First-principles data

compound	space group	theory	result	experiment
As₂O₃	C2, no. 5	r²SCAN+rVV10	nearest neighbours (As–O) 1.77 Å	-
LiO₄RbS	P2₁/c, no. 14	HSE	calculated band gap 7.22 eV	-
WPd2Ag	P4/mmm	r²SCAN	states at the Fermi level per eV per atom of its element (W 5d) 0.87; states at the Fermi level per eV per atom of its element (Pd 4d) 0.24; states at the Fermi level per eV per atom of its element (Ag 4d) 0.066	-
Ga₄GeRh₅	P4/mmm, no. 123	r²SCAN	resistivity times mean free path along worst axis 17.4 ×10⁻¹⁶ Ω m²	-
AlF₆Fr₂Na	R3̄m, no. 166	r²SCAN shifted to the HSE06 gap+SOC	refractive index at long wavelengths 1.52; electronic permittivity 2.32; refractive index at 589 nm 1.53; birefringence at long wavelengths 0.001; birefringence at 589 nm 0.001; Abbe number 87	-
Sr2Ca6Mn7TiO24	P1	r²SCAN+U	magnetisation 0.082 T	-
Rb₂Se₃Ti	P1̄, no. 2	r²SCAN+SOC	r2SCAN gap with the coupling 1.41 eV	-
Fe6NiRh	Cmmm	r²SCAN	interband ε2 (0.5 eV) 44; interband ε2 (0.75 eV) 57; interband ε2 (1 eV) 31; interband ε2 (1.25 eV) 28; interband ε2 (1.5 eV) 22; interband ε2 (2 eV) 20	-
LaNi₁₀Si₂	P4/nmm, no. 129	r²SCAN	plasma frequency 2.09 eV; rms Fermi velocity 2.01 ×10⁵ m/s; resistivity times mean free path 25.3 ×10⁻¹⁶ Ω m²; lowest plasma frequency 1.46 eV; highest plasma frequency 2.35 eV; resistivity times mean free path along best axis 20.8 ×10⁻¹⁶ Ω m²	-
GaGe₄La₂Rh₃	P4̄m2, no. 115	r²SCAN	electrons per atom (filled shells, La 5d) 2.1; band centre from the Fermi level (filled shells, La 5d) -2.57 eV; electrons per atom (filled shells, La 4f) 0.2; band centre from the Fermi level (filled shells, La 4f) -1.71 eV; electrons per atom (filled shells, Rh 4d) 8.4; band centre from the Fermi level (filled shells, Rh 4d) -2.51 eV	-
La₂Se₃	P3̄m1, no. 164	HSE	calculated band gap 2.52 eV	La2Se3 (I-43d): band gap = 2.3 eV
CrPd4Au	C2/m	r²SCAN	energy of formation -0.12 eV/atom	-